Calculated properties

Calculations on an oxygen vacancy neighboring niobium incorporated on the titanium sublattice in anatase (TiO2) with HSE06 yield an Eb (energy released on pairing) for Fermi level at the host's own trapped hole's level of -0.45 eV, an Eb (energy released on pairing) for EF at midgap of -0.45 eV, an Eb (energy released on pairing) for EF at the CBM of -0.45 eV and an Eb (energy released on pairing) for neutral pair from neutral constituents of -0.45 eV.
With HSE06, we obtain for a (100)-oriented surface of CaCr2O4 (calcium chromium oxide) (space group Pnma) (terminated by Ca over O, from the bulk band edges) a VBM depth below vacuum of 4.67 eV.